First-principles data

We ran MACE-MPA-0 (machine-learned potential) on intermetallic Ti2RuCu (P4/mmm, no. 123) and found that its lowest q = 0 optical phonon frequency ν_opt (minus sign if imaginary) is 125.5 cm-1. We ran MACE-MPA-0 (machine-learned potential) on intermetallic Mn4AuZn3 (P4/mmm, no. 123) and found that its lowest q = 0 optical phonon frequency ν_opt (minus sign if imaginary) is 72.28 cm-1. When C2 Ge1 Ti3 (P63/mmc, no. 194) is calculated with MACE-MPA-0 (machine-learned potential), the lowest q = 0 optical phonon frequency ν_opt (minus sign if imaginary) is 77.49 cm-1. We ran PET-OMAD-S (machine-learned potential) on HfMoCN (P3m1) and found that its lowest q = 0 optical phonon frequency ν_opt (minus sign if imaginary) is 146.9 cm-1.